Calculated properties

Task: estimate the hybrid DFT (HSE06) result for Ag on Ga's site in zinc-blende GaAs [F-43m] (charge -1, spin 1/2, about C1 symmetry, nucleus: As with 3 Ga at 2.40 to 2.44 Å and 1 Ag at 2.51 Å, 4.06 Å from the atom with the most spin) (remark: sensitive to the k-mesh).
Answer: quadrupole coupling eQVzz/h of ⁷⁵As -66.0 MHz, field-gradient asymmetry η 0.34, net spin on the atom (in its Voronoi cell) 0.094 electrons, net s spin on the atom (in its PAW sphere) 0.003 electrons, net p spin on the atom (in its PAW sphere) 0.051 electrons and net d spin on the atom (in its PAW sphere) 0.001 electrons